Calculated properties

MACE-MPA-0 (machine-learned potential) gives Ta6CrRu (space group I4/mmm) a volume of 17 Å³/atom.

HSE predicts that a nanosheet of NbSn2S6 has a density of states within about 0.4 eV of the Fermi level of 0.198 states/eV per atom.

Experimentally, V3Ni (Pm-3n) has a = 4.7 Å (Cr3Si type). r²SCAN gives A15 V3Ni a lattice constant a of 4.641 Å.

LDA predicts that a (100)-oriented surface of tetragonal Bi2CuO4 (space group I4/mmm) (5.9-Å-thick slab) has a density of states within about 0.2 eV of the Fermi level of 0.323 states/eV per atom.

r²SCAN predicts that tetragonal BaScP (space group P4/nmm) has a density of states within about 0.4 eV of the Fermi level of 0.863 states/eV per atom.

r²SCAN gives a (101)-oriented surface of tetragonal MoCuAl4 (space group P4/mmm) (6.7-Å-thick slab) (remark: doubtful: the cells may differ in a second way, such as a distortion that only some of them made, so their differences needn't come from the stated change) a work function of 4.3 eV.

SOGGA11 predicts that the neutral Na vacancy in trigonal Na3Ba3PBi2 (space group P31m) (27-atom supercell, elemental reference states) (remark: doubtful: it includes the strain energy of another functional's geometry) has a formation energy of 1.5 eV.

GGA-PBEsol predicts that a (11-20)-oriented surface of trigonal WMoCr (space group P3m1) (6.5-Å-thick slab) has a surface energy of 3.4 J/m2.